First-principles data

When PbMg₃Se₄ (I-42m) is calculated with PET-OMAD-S (machine-learned potential), the modulus of rigidity (Hill average) is 5.42 GPa, the Hill-averaged Young's modulus is 15.54 GPa, the second-order elastic constant C11 is 50.62 GPa, the second-order elastic constant C12 is 36.64 GPa, the second-order elastic constant C13 is 34.00 GPa and the second-order elastic constant C33 is 49.42 GPa.

We ran DFT-PBEsol on Cs2PtS2 (Immm) and found that its theoretical density is 6.236 g/cm^3, its mean nearest-neighbor separation is 2.811 Å, its unit-cell edge length a is 3.684 Å, its lattice parameter b is 7.363 Å, its c-axis length is 10.31 Å and its average nearest-neighbor distance at the 17-coordinate Cs site is 3.830 Å.

When PdHfSrAs₂ (I-4m2) is calculated with DFT-HSE06, the calculated E_gap is 0.35 eV.

When CrCoCu₂O₄ (C2/m) (+2.4% biaxial strain in the (001) plane, other dimensions held) is calculated with HISS, the calculated E_gap is 3.20 eV.

We ran DFT-r2SCAN on In₂Ag (R-3m) and found that its ΔEf is 0.05 eV atom⁻¹.

When Li3AgBr4 (I-42m) is calculated with r2SCAN+SOC, the calculated direct gap Eg,dir is 3.784 eV.

When Bi₂Sr₃O₈ (R-3m) is calculated with vdW-DF2 (remark: doubtful), the reciprocal of the direction-averaged inverse hole effective mass is 2.745 m_e.

When Pd9Mg2Cd (P-3m1) is calculated with SevenNet-0 (machine-learned potential), the average volume per atom is 16.0 Å³/atom.

We ran DFT-PBEsol on SnCdPb₂Se₄ (R3m) (+1.6% uniaxial strain along [0001]) and found that its average volume per atom is 26.4 Å³/atom.

When Al₅CoTi (P4/mmm) is calculated with SCAN, the ΔEf is -0.45 eV atom⁻¹.

We ran DFT-HSE06 on Cs₂SeI₄ (I4/mmm) and found that its calculated direct gap Eg,dir is 2.631 eV.

When Al₃CoRh₂Ti₃ (P-62m) is calculated with DFT-r2SCAN, the frequency of the lowest Γ-point optical mode (negative values denote imaginary frequencies) is 120.0 cm⁻¹.

We ran DFT-PBEsol on Hf4InC2As (P-6m2) (remark: without LO-TO splitting) and found that its maximum zone-center phonon frequency (no LO-TO splitting) is 587 cm⁻¹.

When ZnMnLa₂N (P4/mmm) is calculated with AM05, the average volume per atom is 20.1 Å³/atom.

When ordered YAgSe₁.₅S₀.₅ (Cm) (at 2 GPa) is calculated with DFT-r2SCAN, the static relative permittivity is 13.1.

When TaNb₂MoC₄ (Pmmm) is calculated with PET-MAD-S 1.6 (machine-learned potential), the ΔEf is -0.51 eV atom⁻¹.